Cd-doped InAlP2 (P-4m2, 6.25% of Al sites substituted, 6.8×10²⁰ cm⁻³), ordered alloy, periodic array of neutral dopants, at the undoped r2SCAN lattice, no spin-orbit coupling | HSE06 on r2SCAN geometries (remark: this method missed its lab check) | optical effective mass along c (undoped host with as many holes in rigid bands) 0.710 m_e | optical effective mass perpendicular to c (undoped host with as many holes in rigid bands) 0.606 m_e
InAlP2 (P-4m2) with Cd on 12.5% of the Al sites (1.4×10²¹ cm⁻³), ordered alloy, periodic array of neutral dopants, at the undoped r2SCAN lattice, no spin-orbit coupling | TASK on r2SCAN geometries (remark: the same calculation in HSE06 missed its lab check) | optical effective mass along c (undoped host with as many holes in rigid bands) 0.706 m_e | optical effective mass perpendicular to c (undoped host with as many holes in rigid bands) 0.662 m_e
heavily thallium-doped Si3Ge (P-4m2) with 4.17% silicon-site substitution (1.5×10²¹ cm⁻³), ordered alloy, periodic array of neutral dopants, site beside 2 Si and 2 Ge, at the undoped r2SCAN lattice, site symmetry mm2, no spin-orbit coupling | LAK on r2SCAN geometries (remark: the same calculation in HSE06 missed its lab check; another form is close in energy, and other methods may prefer it) | optical effective mass along c (undoped host with as many holes in rigid bands) 0.390 m_e | optical effective mass perpendicular to c (undoped host with as many holes in rigid bands) 0.388 m_e
α-Ga2O3 (R-3c) with Ce on 1.56% of the Ga sites (6.5×10²⁰ cm⁻³), periodic array of neutral dopants, at the undoped r2SCAN lattice, no spin-orbit coupling | DFT (r2SCAN) (remark: the same calculation in HSE06 missed its lab check; dopant states pin the Fermi level, so the carrier count is an estimate) | optical effective mass along c (undoped host with as many electrons in rigid bands) 0.309 m_e | optical effective mass perpendicular to c (undoped host with as many electrons in rigid bands) 0.300 m_e
Al-substituted Zn2SnO4 (P4122) (3.12% Zn-site substitution, [Al] = 7.7×10²⁰ cm⁻³), periodic array of neutral dopants, site beside 6 O, at the undoped r2SCAN lattice, no spin-orbit coupling | TASK on r2SCAN geometries (remark: the same calculation in HSE06 missed its lab check) | optical effective mass along c (undoped host with as many electrons in rigid bands) 0.421 m_e | optical effective mass perpendicular to c (undoped host with as many electrons in rigid bands) 0.414 m_e
heavily doped InGaZnO4 (R3m) in which 1.4×10²¹ arsenic atoms per cm³ replace 11.1% of the zinc atoms, crystal with Ga and Zn in separate layers, periodic array of neutral dopants, at the undoped r2SCAN lattice, site symmetry 1, no spin-orbit coupling | DFT (r2SCAN) (remark: the same calculation in HSE06 missed its lab check; another form is close in energy, and other methods may prefer it) | optical effective mass along c (undoped host with as many electrons in rigid bands) 0.519 m_e | optical effective mass perpendicular to c (undoped host with as many electrons in rigid bands) 0.444 m_e
rutile GeO2 (P42/mnm) containing 2.2×10²¹ cm⁻³ substitutional Sb on Ge sites (6.25% site fraction), periodic array of neutral dopants, at the undoped r2SCAN lattice, no spin-orbit coupling | HSE06 on r2SCAN geometries (remark: this method missed its lab check) | optical effective mass along c (undoped host with as many electrons in rigid bands) 0.464 m_e | optical effective mass perpendicular to c (undoped host with as many electrons in rigid bands) 0.572 m_e
GaAlAs2 (P-4m2) with Be on 3.12% of the Ga sites (3.4×10²⁰ cm⁻³), ordered alloy, periodic array of neutral dopants, at the undoped r2SCAN lattice, no spin-orbit coupling | TASK on r2SCAN geometries (remark: the same calculation in HSE06 missed its lab check) | optical effective mass along c (undoped host with as many holes in rigid bands) 0.460 m_e | optical effective mass perpendicular to c (undoped host with as many holes in rigid bands) 0.466 m_e
rutile GeO2 (P42/mnm) with H on 2.08% of the O sites (1.5×10²¹ cm⁻³), periodic array of neutral dopants, at the undoped r2SCAN lattice, no spin-orbit coupling | DFT (r2SCAN) (remark: the same calculation in HSE06 missed its lab check) | optical effective mass along c (undoped host with as many electrons in rigid bands) 0.430 m_e | optical effective mass perpendicular to c (undoped host with as many electrons in rigid bands) 0.530 m_e
wurtzite CdS (P63mc) with Ga on 2.78% of the Cd sites (5.5×10²⁰ cm⁻³), periodic array of neutral dopants, at the undoped r2SCAN+rVV10 lattice, no spin-orbit coupling | DFT (r2SCAN) (remark: the same calculation in HSE06 missed its lab check) | optical effective mass along c (undoped host with as many electrons in rigid bands) 0.354 m_e | optical effective mass perpendicular to c (undoped host with as many electrons in rigid bands) 0.387 m_e
Zn-doped GaAlAs2 (P-4m2, 6.25% of Ga sites substituted, 6.8×10²⁰ cm⁻³), ordered alloy, periodic array of neutral dopants, at the undoped r2SCAN lattice, no spin-orbit coupling | HSE06 on r2SCAN geometries (remark: this method missed its lab check) | optical effective mass along c (undoped host with as many holes in rigid bands) 0.467 m_e | optical effective mass perpendicular to c (undoped host with as many holes in rigid bands) 0.471 m_e
Zn2SnO4 (P4122) with Sb on 25% of the Sn sites (3.1×10²¹ cm⁻³), periodic array of neutral dopants, at the undoped r2SCAN lattice, no spin-orbit coupling | HSE06 on r2SCAN geometries (remark: this method missed its lab check) | optical effective mass along c (undoped host with as many electrons in rigid bands) 0.556 m_e | optical effective mass perpendicular to c (undoped host with as many electrons in rigid bands) 0.573 m_e
SnO2 (P42/mnm) doped on the O site at an atomic ratio I/(I + O) = 1.04% (5.7×10²⁰ cm⁻³), periodic array of neutral dopants, at the undoped r2SCAN lattice, site symmetry m, no spin-orbit coupling | TASK on r2SCAN geometries (remark: the same calculation in HSE06 missed its lab check; another form is close in energy, and other methods may prefer it) | optical effective mass along c (undoped host with as many electrons in rigid bands) 0.317 m_e | optical effective mass perpendicular to c (undoped host with as many electrons in rigid bands) 0.383 m_e
GaN (P63mc) with Cl on 2.78% of the N sites (1.2×10²¹ cm⁻³), periodic array of neutral dopants, at the undoped r2SCAN lattice, no spin-orbit coupling | DFT (r2SCAN) (remark: the same calculation in HSE06 missed its lab check) | optical effective mass along c (undoped host with as many electrons in rigid bands) 0.562 m_e | optical effective mass perpendicular to c (undoped host with as many electrons in rigid bands) 0.630 m_e